Computed values

gaseous Hf(vinyl)4, name: tetravinylhafnium / binary-encounter-Bethe (BEB) theory on G0W0 levels//ωB97X-D3(BJ) (remark: not checked against measurements) / total electron-impact ionization cross section at 70 eV: 26.9 Å² / total electron-impact ionization cross section at 100 eV: 25.8 Å² / total electron-impact ionization cross section at 200 eV: 20.0 Å² / total electron-impact ionization cross section at 500 eV: 11.5 Å² / total electron-impact ionization cross section at 1000 eV: 6.95 Å²
gaseous Te(tBu)Cl, name: (tert-butyl)chlorotellurium / binary-encounter-Bethe (BEB) theory on Hartree-Fock orbitals with an ωB97M-V threshold (remark: not checked against measurements) / total electron-impact ionization cross section at 70 eV: 18.6 Å² / total electron-impact ionization cross section at 100 eV: 17.7 Å² / total electron-impact ionization cross section at 200 eV: 13.6 Å² / total electron-impact ionization cross section at 500 eV: 7.77 Å² / total electron-impact ionization cross section at 1000 eV: 4.66 Å²
gaseous Ni(O2CH), name: (formato)nickel / binary-encounter-Bethe (BEB) theory on G0W0 levels//ωB97X-D3(BJ) (remark: not checked against measurements) / total electron-impact ionization cross section at 70 eV: 9.56 Å² / total electron-impact ionization cross section at 100 eV: 9.91 Å² / total electron-impact ionization cross section at 200 eV: 8.95 Å² / total electron-impact ionization cross section at 500 eV: 6.01 Å² / total electron-impact ionization cross section at 1000 eV: 3.89 Å²
gaseous SnHMe, name: hydrido(methyl)tin / binary-encounter-Bethe (BEB) theory on G0W0 levels//ωB97X-D3(BJ) (remark: not checked against measurements) / total electron-impact ionization cross section at 70 eV: 8.56 Å² / total electron-impact ionization cross section at 100 eV: 7.85 Å² / total electron-impact ionization cross section at 200 eV: 5.73 Å² / total electron-impact ionization cross section at 500 eV: 3.15 Å² / total electron-impact ionization cross section at 1000 eV: 1.86 Å²
gaseous SiH3(iPr-amd), name: (N,N'-diisopropylacetamidinato)silane / binary-encounter-Bethe (BEB) theory on G0W0 levels//ωB97X-D3(BJ) (remark: not checked against measurements) / total electron-impact ionization cross section at 70 eV: 31.7 Å² / total electron-impact ionization cross section at 100 eV: 30.6 Å² / total electron-impact ionization cross section at 200 eV: 24.0 Å² / total electron-impact ionization cross section at 500 eV: 13.9 Å² / total electron-impact ionization cross section at 1000 eV: 8.41 Å²
gaseous SnMe(OH), name: hydroxo(methyl)tin / binary-encounter-Bethe (BEB) theory on G0W0 levels//ωB97X-D3(BJ) (remark: not checked against measurements) / total electron-impact ionization cross section at 70 eV: 9.77 Å² / total electron-impact ionization cross section at 100 eV: 9.33 Å² / total electron-impact ionization cross section at 200 eV: 7.22 Å² / total electron-impact ionization cross section at 500 eV: 4.17 Å² / total electron-impact ionization cross section at 1000 eV: 2.51 Å²
gaseous StBu, name: tert-butanethiyl radical / binary-encounter-Bethe (BEB) theory on G0W0 levels//ωB97X-D3(BJ) (remark: not checked against measurements) / total electron-impact ionization cross section at 70 eV: 15.6 Å² / total electron-impact ionization cross section at 100 eV: 14.9 Å² / total electron-impact ionization cross section at 200 eV: 11.5 Å² / total electron-impact ionization cross section at 500 eV: 6.61 Å² / total electron-impact ionization cross section at 1000 eV: 3.97 Å²
gaseous LaCl2(NiPr2), name: dichloro(diisopropylamido)lanthanum / binary-encounter-Bethe (BEB) theory on G0W0 levels//ωB97X-D3(BJ) (remark: not checked against measurements) / total electron-impact ionization cross section at 70 eV: 32.6 Å² / total electron-impact ionization cross section at 100 eV: 31.3 Å² / total electron-impact ionization cross section at 200 eV: 24.4 Å² / total electron-impact ionization cross section at 500 eV: 14.1 Å² / total electron-impact ionization cross section at 1000 eV: 8.46 Å²
gaseous Zr(iPr)Cl3, name: trichloro(isopropyl)zirconium / binary-encounter-Bethe (BEB) theory on G0W0 levels//ωB97X-D3(BJ) (remark: not checked against measurements) / total electron-impact ionization cross section at 70 eV: 23.4 Å² / total electron-impact ionization cross section at 100 eV: 22.5 Å² / total electron-impact ionization cross section at 200 eV: 17.5 Å² / total electron-impact ionization cross section at 500 eV: 10.1 Å² / total electron-impact ionization cross section at 1000 eV: 6.06 Å²
gaseous Mn(CF3)(CO)5, name: pentacarbonyl(trifluoromethyl)manganese / binary-encounter-Bethe (BEB) theory on Hartree-Fock orbitals with an ωB97M-V threshold (remark: not checked against measurements; its ionization threshold is unsure) / total electron-impact ionization cross section at 70 eV: 18.2 Å² / total electron-impact ionization cross section at 100 eV: 19.4 Å² / total electron-impact ionization cross section at 200 eV: 17.7 Å² / total electron-impact ionization cross section at 500 eV: 11.6 Å² / total electron-impact ionization cross section at 1000 eV: 7.39 Å²
gaseous InHMe2, name: hydridodimethylindium / binary-encounter-Bethe (BEB) theory on G0W0 levels//ωB97X-D3(BJ) (remark: not checked against measurements) / total electron-impact ionization cross section at 70 eV: 11.6 Å² / total electron-impact ionization cross section at 100 eV: 11.3 Å² / total electron-impact ionization cross section at 200 eV: 9.01 Å² / total electron-impact ionization cross section at 500 eV: 5.40 Å² / total electron-impact ionization cross section at 1000 eV: 3.31 Å²
gaseous PH2(SH), name: (sulfanyl)phosphine / binary-encounter-Bethe (BEB) theory on G0W0 levels//ωB97X-D3(BJ) (remark: not checked against measurements) / total electron-impact ionization cross section at 70 eV: 8.89 Å² / total electron-impact ionization cross section at 100 eV: 8.23 Å² / total electron-impact ionization cross section at 200 eV: 6.07 Å² / total electron-impact ionization cross section at 500 eV: 3.36 Å² / total electron-impact ionization cross section at 1000 eV: 1.98 Å²
gaseous Bi(OMe)3, name: trimethoxobismuth / binary-encounter-Bethe (BEB) theory on G0W0 levels//ωB97X-D3(BJ) (remark: not checked against measurements) / total electron-impact ionization cross section at 70 eV: 19.2 Å² / total electron-impact ionization cross section at 100 eV: 18.9 Å² / total electron-impact ionization cross section at 200 eV: 15.3 Å² / total electron-impact ionization cross section at 500 eV: 9.10 Å² / total electron-impact ionization cross section at 1000 eV: 5.54 Å²
gaseous TaH2F2, name: difluorodihydridotantalum / binary-encounter-Bethe (BEB) theory on G0W0 levels//ωB97X-D3(BJ) (remark: not checked against measurements) / total electron-impact ionization cross section at 70 eV: 7.88 Å² / total electron-impact ionization cross section at 100 eV: 7.92 Å² / total electron-impact ionization cross section at 200 eV: 6.68 Å² / total electron-impact ionization cross section at 500 eV: 4.16 Å² / total electron-impact ionization cross section at 1000 eV: 2.59 Å²
gaseous BMe3(NHMe2), name: (dimethylamine)trimethylboron / binary-encounter-Bethe (BEB) theory on Hartree-Fock orbitals with an ωB97M-V threshold (remark: not checked against measurements) / total electron-impact ionization cross section at 70 eV: 19.4 Å² / total electron-impact ionization cross section at 100 eV: 18.9 Å² / total electron-impact ionization cross section at 200 eV: 14.9 Å² / total electron-impact ionization cross section at 500 eV: 8.65 Å² / total electron-impact ionization cross section at 1000 eV: 5.23 Å²
gaseous Ni(OH)(dmap), name: (1-dimethylamino-2-propoxo)(hydroxo)nickel / binary-encounter-Bethe (BEB) theory on Hartree-Fock orbitals with an ωB97M-V threshold (remark: not checked against measurements; its ionization threshold is unsure) / total electron-impact ionization cross section at 70 eV: 19.3 Å² / total electron-impact ionization cross section at 100 eV: 19.7 Å² / total electron-impact ionization cross section at 200 eV: 16.8 Å² / total electron-impact ionization cross section at 500 eV: 10.6 Å² / total electron-impact ionization cross section at 1000 eV: 6.60 Å²
gaseous RuBr(CO)2, name: bromodicarbonylruthenium / binary-encounter-Bethe (BEB) theory on G0W0 levels//ωB97X-D3(BJ) (remark: not checked against measurements) / total electron-impact ionization cross section at 70 eV: 15.7 Å² / total electron-impact ionization cross section at 100 eV: 15.5 Å² / total electron-impact ionization cross section at 200 eV: 12.6 Å² / total electron-impact ionization cross section at 500 eV: 7.58 Å² / total electron-impact ionization cross section at 1000 eV: 4.65 Å²
gaseous CH2(SiMe3)2, name: bis(trimethylsilyl)methane / binary-encounter-Bethe (BEB) theory on G0W0 levels//ωB97X-D3(BJ) (remark: not checked against measurements) / total electron-impact ionization cross section at 70 eV: 29.6 Å² / total electron-impact ionization cross section at 100 eV: 28.2 Å² / total electron-impact ionization cross section at 200 eV: 21.7 Å² / total electron-impact ionization cross section at 500 eV: 12.4 Å² / total electron-impact ionization cross section at 1000 eV: 7.44 Å²
gaseous SFBr, name: bromofluorosulfur / binary-encounter-Bethe (BEB) theory on G0W0 levels//ωB97X-D3(BJ) (remark: not checked against measurements) / total electron-impact ionization cross section at 70 eV: 8.48 Å² / total electron-impact ionization cross section at 100 eV: 8.24 Å² / total electron-impact ionization cross section at 200 eV: 6.55 Å² / total electron-impact ionization cross section at 500 eV: 3.86 Å² / total electron-impact ionization cross section at 1000 eV: 2.34 Å²
gaseous Si(OH)(OtBu), name: (tert-butoxo)(hydroxo)silicon / binary-encounter-Bethe (BEB) theory on G0W0 levels//ωB97X-D3(BJ) (remark: not checked against measurements) / total electron-impact ionization cross section at 70 eV: 18.4 Å² / total electron-impact ionization cross section at 100 eV: 18.0 Å² / total electron-impact ionization cross section at 200 eV: 14.4 Å² / total electron-impact ionization cross section at 500 eV: 8.49 Å² / total electron-impact ionization cross section at 1000 eV: 5.15 Å²
gaseous Ge(OEt)3, name: triethoxogermanium / binary-encounter-Bethe (BEB) theory on G0W0 levels//ωB97X-D3(BJ) (remark: not checked against measurements) / total electron-impact ionization cross section at 70 eV: 26.3 Å² / total electron-impact ionization cross section at 100 eV: 25.9 Å² / total electron-impact ionization cross section at 200 eV: 20.8 Å² / total electron-impact ionization cross section at 500 eV: 12.4 Å² / total electron-impact ionization cross section at 1000 eV: 7.51 Å²
gaseous Si(allyl)(OMe)3, name: (allyl)trimethoxysilane / binary-encounter-Bethe (BEB) theory on G0W0 levels//ωB97X-D3(BJ) (remark: not checked against measurements) / total electron-impact ionization cross section at 70 eV: 24.9 Å² / total electron-impact ionization cross section at 100 eV: 24.6 Å² / total electron-impact ionization cross section at 200 eV: 19.9 Å² / total electron-impact ionization cross section at 500 eV: 11.8 Å² / total electron-impact ionization cross section at 1000 eV: 7.21 Å²
gaseous Ca(OH)2, name: dihydroxocalcium / binary-encounter-Bethe (BEB) theory on G0W0 levels//ωB97X-D3(BJ) (remark: not checked against measurements) / total electron-impact ionization cross section at 70 eV: 7.88 Å² / total electron-impact ionization cross section at 100 eV: 7.72 Å² / total electron-impact ionization cross section at 200 eV: 6.26 Å² / total electron-impact ionization cross section at 500 eV: 3.74 Å² / total electron-impact ionization cross section at 1000 eV: 2.28 Å²
gaseous MoBr2, name: molybdenum dibromide / binary-encounter-Bethe (BEB) theory on G0W0 levels//ωB97X-D3(BJ) (remark: not checked against measurements) / total electron-impact ionization cross section at 70 eV: 14.5 Å² / total electron-impact ionization cross section at 100 eV: 13.6 Å² / total electron-impact ionization cross section at 200 eV: 10.3 Å² / total electron-impact ionization cross section at 500 eV: 5.84 Å² / total electron-impact ionization cross section at 1000 eV: 3.49 Å²